Compound, Case, Functional, Remark, Energy relative to 4 perovskite SrSnO3 + 1 rock-salt SrO [meV per formula unit]
RP-structured Sr5Sn4O13, at equilibrium lattice parameters, DFT (PBEsol), not checked against measurements, -142.9